amorphous InGaZnO4 (a-InGaZnO4), O atom (neighbours Ga at 1.85 Å (which has 5 O), Ga at 1.89 Å (5 O), Zn at 1.92 Å (5 O); 3.03 Å from the defect) at an O vacancy holding two H (charge 0; as two H on metals; the missing O was bonded to 1 Ga and 2 Zn; nearest metals Zn at 1.5 Å, Zn at 2.7 Å, Zn at 2.8 Å, Zn at 3.5 Å and Ga at 3.5 Å)
functional: LAK on r²SCAN geometries
remark: such values missed their lab check; a learned potential made the glass; the structure isn't a minimum in HSE06; includes a lasting rearrangement of the glass
quadrupole coupling C_Q of ¹⁷O: 4.93 MHz
field-gradient asymmetry η: 0.26